## Ta2WMo2S10 [Cm], sheet, 2 layers
r2SCAN+D3(BJ) results
density of states within about 0.2 eV of the Fermi level: 0.321 states/eV per atom

## Pt7Ni2, (11-20) surface slab, about 7 Å thick ({211} on the underlying cubic axes), with Ir for the outermost Pt
HSEsol results
net magnetic moment: 0.50 μB/atom

## In2Ga2S3Se [Cm], isolated sheet, 1 layer
SCAN results
remark: doubtful
ionization energy: 6.50 eV

## NaMnSi2O6 [C2/c], Ni substituting for Mn, 1 in 4
r²SCAN results
net spin moment of the cell: 13 μB
largest spin moment on one atom: 3.396 μB

## HoAu2In [Fm-3m], (110) surface, 9.8 Å film
MACE-MPA-0 (machine-learned potential) results
surface energy: 0.79 J/m2

## MoAs [P3m1], neutral Mo interstitial (Mo_{i}), 36-atom cell
r2SCAN+D3(BJ) results
density of states within about 0.4 eV of the Fermi level: 0.458 states/eV per atom

## (001)-oriented Pt7Ag4 surface [C2/m], 13.4 Å film
r²SCAN results
work function: 5.45 eV

## Y2AuZn7 [P-4m2], neutral antisite Zn on the Y sublattice (Zn_{Y}), 30-atom cell, from the pure elements
SG4 results
remark: doubtful: it includes the strain energy of another functional's geometry
formation energy: 2.96 eV

## VMoSb4 [Cm], Re-for-Mo substitution (Re_{Mo}), 1 in 6
optB86b-vdW results
remark: doubtful: it includes the strain energy of another functional's geometry
substitution energy: 0.94 eV

## Ba3ScAlBi4 [Cm]
r²SCAN results
formation energy: -0.90 eV/atom

## LaPt2Al3 [P6/mmm], neutral vacant Pt site (Va_{Pt}), 36-atom cell, from the pure elements
MACE-MPA-0 (machine-learned potential) results
formation energy: 2.31 eV

## (11-20)-oriented AuAg4In surface [P3m1], 5.9 Å film
HSE06 results
remark: doubtful
density of states within about 0.2 eV of the Fermi level: 0.254 states/eV per atom

## Mg6AuGa [I4/mmm]
PET-MAD-S 1.6 (machine-learned potential) results
formation energy: -0.18 eV/atom

## (10-10)-oriented HfNiGe surface [P6_3mc], 14.0 Å film
PBEsol results
work function: 4.93 eV

## La2Rh3Zn [R-3m], Al-for-Zn substitution (Al_{Zn}), 1 in 4
r2SCAN+SOC results
substitution energy: -0.96 eV

## NaCdAs [Pnma]
HSE06 results
remark: doubtful: it includes the strain energy of another functional's geometry
formation energy: -0.46 eV/atom

## Ba3Pd7In2, (100) surface slab, about 14 Å thick (on the ordered crystal's own axes), with Al for the outermost In
HSE06 results
remark: doubtful: a label or description may not fit the structure that was computed
density of states within about 0.2 eV of the Fermi level: 0.378 states/eV per atom

## Cs2MgFeC6N6 [Fm-3m], Ga-for-C substitution (Ga_{C}), 1 in 12
HSE06 results
mean distance from the doped site to its nearest neighbour: 1.747 Å
change in volume per atom: 5.556 %

## Ta3NbV2C6 [P3m1]
HSE06 results
density of states within about 0.4 eV of the Fermi level: 0.311 states/eV per atom

## Mg2FePd9 [P4/mmm], neutral antisite Mg on the Pd sublattice (Mg_{Pd}) (site 3 of 4), 48-atom cell
BEEF-vdW results
remark: doubtful
net spin moment of the cell: 15.89 μB

## Ir6Zn5Ge [Cmmm], (010) surface, 12.7 Å film
PET-MAD-S 1.6 (machine-learned potential) results
surface energy: 1.90 J/m2

## HfZrPtSe6 [P3m1]
r2SCAN+rVV10 results
lattice constant a: 3.745 Å
lattice constant c: 17.86 Å

## Na4RuH6 [R-3c], Ir-for-Ru substitution (Ir_{Ru}), 1 in 4
r²SCAN results
lattice constant a: 9.088 Å
lattice constant c: 11.35 Å
mean distance from the doped site to its 6 nearest neighbours: 1.694 Å
change in volume per atom: 1.775 %

## ScCo4Au [F-43m], Ga substituting for Au, 1 in 4
PBEsol+DMFT results
largest lasting moment of a d shell in the paramagnet: 0.781 μB
largest instantaneous moment of a d shell: 1.573 μB

## Zr4Mo4CN7 [Pm], neutral vacant Zr site (Va_{Zr}) (site 2 of 4), 32-atom cell
HSE06 results
density of states within about 0.4 eV of the Fermi level: 0.235 states/eV per atom

## TiPt2Ga [Pmmn]
optPBE-vdW results
density of states within about 0.4 eV of the Fermi level: 0.591 states/eV per atom

## (110)-oriented Co2GaGe surface [Fm-3m], 8.1 Å film
r²SCAN results
net magnetic moment: 0.27 μB/atom

## Na2PdH4 [I4/mmm]
PBEsol results
formation energy: -0.28 eV/atom

## MoOCl3 [C2]
r2SCAN+rVV10 results
lattice constant a: 12.15 Å
lattice constant b: 3.915 Å
lattice constant c: 10.64 Å

## YbCu4Cd [F-43m], neutral interstitial H atom (H_{i}), 24-atom cell, from the pure elements
r2SCAN+SOC results
remark: doubtful: it includes the strain energy of another functional's geometry
formation energy: 0.27 eV

## ScZn2 [P-62m], neutral vacant Sc site (Va_{Sc}), 27-atom cell
HSE06 results
density of states within about 0.4 eV of the Fermi level: 0.463 states/eV per atom

## Ga3B15P16O2 [P3], far pair
PET-OMat-S (machine-learned potential) results
remark: doubtful: the cells may differ in a second way, such as a distortion that only some of them made, so their differences needn't come from the stated change
interaction energy of the pair (negative for attraction): -1.410 eV